Calculated properties

PBE0-D3(BJ) gives gaseous AlFI2 an Al–F distance, centre to ligand of 1.638 Å, an Al–I distance, centre to ligand of 2.44 Å, a q_IAO(Al) of the central atom of 0.93 e and an atoms-in-molecules (AIM) charge of the central Al of 2.31 e.
ωB97X-D3(BJ) predicts that an intermediate of the gas-phase ligand exchange TaF5 + AlH(CH3)2 → TaHF4 + Al(CH3)2F (singlet, with both the old and the new bonds) has a r(Al–F) for the bond made in the reaction of 1.84 Å and a Mayer bond order for the aluminum–fluorine bond established in the course of the reaction of 0.54.